HfS2 (space group R-3m), at 0.5 GPa
functional: rev-vdW-DF2
lowest ω<sub>opt</sub>(Γ) (< 0 if imaginary): 143.2 cm⁻¹

NaMgSb (space group F-43m)
functional: DFT-r2SCAN
unit-cell parameter a: 6.934 angstrom
density: 3.368 g/cc
⟨d<sub>NN</sub>⟩: 3.003 angstrom

orthorhombic Mg<sub>2</sub>ZnS<sub>2</sub>Te (space group Cmc2<sub>1</sub>)
functional: DFT-r2SCAN
one-third of the trace of the high-frequency dielectric tensor: 4.881
polarization-averaged long-wavelength refractive index: 2.209

tetragonal Rb<sub>2</sub>ZnH<sub>4</sub> (space group I4/mmm)
functional: DFT-HSE06
calculated minimum direct band gap: 3.223 eV

tetragonal InBN<sub>2</sub> (space group P-4m2), at 1.5 GPa
functional: DFT-PBEsol
lowest ω<sub>opt</sub>(Γ) (< 0 if imaginary): 244.3 cm⁻¹

tetragonal TaCuZn<sub>2</sub> (space group P4/mmm)
functional: PET-OMAD-S (machine-learned potential)
E<sub>f</sub>: -0.06 eV per atom

orthorhombic NiAgCu<sub>3</sub> (space group Imm2), -3% (001) biaxial strain
functional: MS1
average DOS within approximately ±0.2 eV of the Fermi level: 0.477 states/eV per atom

tetragonal ScGaAlN<sub>3</sub> (space group I4mm), at 16 GPa
functional: DFT-HSE06
calculated minimum direct band gap: 1.861 eV

hexagonal Y<sub>4</sub>C<sub>2</sub>SbAs (space group P-6m2)
functional: DFT-PBEsol
average DOS within approximately ±0.2 eV of the Fermi level: 0.312 states/eV per atom
polycrystalline shear modulus in the Voigt-Reuss-Hill approximation: 48.10 GPa
Young's modulus (Voigt–Reuss–Hill average): 123.4 GPa
second-order elastic constant C<sub>11</sub>: 142.3 GPa
second-order elastic constant C<sub>12</sub>: 71.44 GPa
second-order elastic constant C<sub>13</sub>: 60.67 GPa

orthorhombic FeBi<sub>2</sub> (space group Pnnm)
functional: DFT-HSE06
remark: doubtful: the cell isn't fully relaxed
cell volume per atom: 26.1 Å³ per atom

orthorhombic nitrosyl fluoride (NOF) (space group P2<sub>1</sub>2<sub>1</sub>2<sub>1</sub>), at 1.5 GPa
functional: rVV10
cell volume per atom: 12.0 Å³ per atom

cubic aluminium arsenate (AlAsO<sub>4</sub>) (space group F-43m)
functional: PBEsol+U
polycrystalline shear modulus in the Voigt-Reuss-Hill approximation: 31.26 GPa
Young's modulus (Voigt–Reuss–Hill average): 85.42 GPa
second-order elastic constant C<sub>11</sub>: 128.4 GPa
second-order elastic constant C<sub>12</sub>: 95.81 GPa
second-order elastic constant C<sub>44</sub>: 48.26 GPa

orthorhombic TiNbGaAl (space group Pmmm), +2% (100) biaxial strain
functional: DFT-r2SCAN
unit-cell parameter a: 3.795 angstrom
lattice parameter b: 4.084 angstrom
c-axis length: 4.170 angstrom
density: 6.103 g/cc
⟨d<sub>NN</sub>⟩: 2.787 angstrom
smallest first-neighbour distance of aluminum: 2.787 angstrom

monoclinic Ca<sub>3</sub>AlGa<sub>2</sub>Si<sub>2</sub>NbO<sub>14</sub> (space group C2)
functional: DFT-PBEsol
cell volume per atom: 12.1 Å³ per atom

tetragonal Ti<sub>5</sub>HfSb<sub>2</sub> (space group P-4m2)
functional: DFT-PBEsol
lowest ω<sub>opt</sub>(Γ) (< 0 if imaginary): 89.10 cm⁻¹

PbAgO2 (space group P4/mmm)
functional: DFT-PBEsol
Debye temperature from elastic constants: 275.9 K